Simulation summary

formula; case; method; remark; energy change from the stoichiometric interface (relative to F2 at 0 K, uncorrected) [eV per F added]
short-circuited TiN(111)/Al0.67Sc0.33N(0001)/TiN(111) capacitor with a wurtzite film and Ti-terminated electrodes; 8 cation planes thick, ordered alloy with zigzag chains of the rarer cation, rock-salt TiN strained to fit the film, single domain, with 1/3 F added for each outermost cation at its top interface, polarized toward the top interface; RPBE on r2SCAN+rVV10 geometries; "not checked against measurements; the electrode is strained by up to 5.6%; includes any change in the interface's reconstruction"; -3.68
ferroelectric o-phase (Pca21) HfO2 (001) layer between two grounded Ti-terminated TiN (111) contacts; 8 cation planes thick, rock-salt TiN strained to fit the film, abrupt single-domain model, polarization counted from cubic fluorite, with 1/2 F added for each outermost cation at its top interface, polarized away from the top interface; r2SCAN+rVV10; "not checked against measurements; includes any change in the interface's reconstruction"; -4.84